{"formula": "Os2Al3", "sg": "I4/mmm", "case": "O at a vacancy of Os near Os on Al's site, replacing one 2a Al atom", "xc": "r2SCAN + defect scattering theory", "remark": "not checked against measurements; spin-orbit coupling would change it; it's magnetic in only some functionals", "orientationally averaged specific residual resistivity (dilute limit) [μΩ cm per at.%]": 99.4, "dilute-limit defect resistivity per at.% for current along a [μΩ cm per at.%]": 54.8, "specific residual resistivity along the c axis (dilute limit) [μΩ cm per at.%]": 188}
{"formula": "Al1 Cu1", "sg": "C2/m", "case": "H at a vacancy of Cu near Cu on Al's site, replacing one 4i Al atom whose nearest neighbor is Cu at 2.43 Å, cell with β = 125°", "xc": "r2SCAN + defect scattering theory", "remark": "not checked against measurements", "orientationally averaged specific residual resistivity (dilute limit) [μΩ cm per at.%]": 8.04, "dilute-limit defect resistivity per at.% for current along a [μΩ cm per at.%]": 9.50, "b-axis residual resistivity per atomic percent in the dilute limit [μΩ cm per at.%]": 7.09, "specific residual resistivity along the c axis (dilute limit) [μΩ cm per at.%]": 6.22}